First-principles data

| Crystal | Space group | Case | Theory | Remark | Result | experimental value |
|---|---|---|---|---|---|---|
| iron(II) selenate (FeSeO4) | No. 63 | - | MACE-MPA-0 (machine-learned potential) | not the ground state; doubtful: it relaxed to a cell whose proportions differ from the given one's by over 8% | lowest optical phonon frequency at Γ (imaginary shown as negative) -77.74 cm^-1 | - |
| Ge5Si3 | No. 156 | uniaxial [1-100] strain of +3.6% | PET-MAD-S 1.6 (machine-learned potential) | - | lowest optical phonon frequency at Γ (imaginary shown as negative) 53.82 cm^-1 | - |
| SnF2Br2 | Cmmm | +1.2% biaxial strain in the (010) plane | r2SCAN+D3(BJ) | - | lowest optical phonon frequency at Γ (imaginary shown as negative) 57.44 cm^-1 | - |
| WS2 | - | sheet, +1% uniaxial strain along a shortest lattice vector, other dimensions held | GFN1-xTB (tight binding) | - | lowest optical phonon frequency at Γ (imaginary shown as negative) 305.3 cm^-1 | - |
| TiAlC2 | P4/mmm | - | GGA-PBE | - | lowest optical phonon frequency at Γ (imaginary shown as negative) 215.7 cm^-1 | - |
| BGaNP | No. 156 | under 15 GPa pressure | GGA-PBEsol | - | lowest optical phonon frequency at Γ (imaginary shown as negative) 144.2 cm^-1 | - |
| B2 RuSc | No. 221 | [110] axis strained by +3%, remaining dimensions unchanged | GGA-PBEsol | - | lowest optical phonon frequency at Γ (imaginary shown as negative) 203.8 cm^-1 | - |
| BST50 (BaSrTi2O6) | No. 123 | - | GGA-PBE | - | lowest optical phonon frequency at Γ (imaginary shown as negative) -184.7 cm^-1; mean high-frequency relative permittivity 6.544; long-wavelength index of refraction (isotropic average) 2.558 | Ba0.5Sr0.5TiO3 (alloy, Pm-3m): electronic permittivity 5.37 (298 K, square of refractive index, film deposited at 0% OMR, refractive index squared), refractive index 1.97 (film, at 800 nm) |